First-principles data

compound & space group & system & functional & remark & result \\
\hline
Co2Ge3 & C2/c, #15 & (010)-oriented surface, 7.4 Å film & DFT-HSE06 & - & electron work function 4.51 eV \\
C2NH8Br & P21/m & Se substituting for Br, 1 in 4 & r2SCAN+D3(BJ) & - & total spin magnetic moment of the cell 1 μB; maximum atom-resolved spin moment 0.505 μB \\
BaSiTe3 & P-1, #2 & (001)-oriented surface, 7.9 Å film & DFT-r2SCAN & - & EA 3.78 eV \\
ordered CaAl3.5Ga0.5 & C222, #21 & - & DFT-PBEsol & - & atomic volume 20.6 Å^3/atom \\
InGeS3 & - & Te substituting for S in a sheet, 16.7% Te & DFT-PBEsol & doubtful & ionisation energy 5.99 eV \\
Y6C3Se2 & C2/m, #12 & neutral carbon-site vacancy (V_C) (site 2 of 2), 33-atom cell & DFT (LDA) & - & density of states within about 0.4 eV of the Fermi energy 0.474 states/eV per atom \\
V3Zn2N & P4_132, #213 & (001)-oriented surface, 4.9 Å film & r2SCAN+rVV10 & - & surface energy σ 3.08 J/m^2 \\
CaCuSn & P4/nmm, #129 & nickel at the copper position (Ni_Cu), 1 in 8 & HISS & - & density of states within about 0.4 eV of the Fermi energy 0.393 states/eV per atom \\
TaTi5O12 & C2/m, #12 & - & HISS & doubtful: the average over energy may be far from the value at the Fermi level itself, and can even change the other way & density of states within about 0.4 eV of the Fermi energy 0.308 states/eV per atom \\
ordered Sn6Ge0.5Si0.5O8 & P3m1, #156 & neutral tin-site vacancy (V_Sn) (site 1 of 4), 30-atom cell, from the pure elements & DFT-PBEsol & - & formation enthalpy 3.52 eV \\
SrInAlGe2 & P3m1, #156 & thallium at the aluminum position (Tl_Al), 1 in 9 & rev-vdW-DF2 & doubtful: it includes the strain energy of another functional's geometry & substitutional energy 0.61 eV \\
Sc5Ge3 & P6_3/mcm, #193 & tantalum at the germanium position (Ta_Ge), 1 in 12 & DFT-HSE06 & - & substitutional energy 4.30 eV \\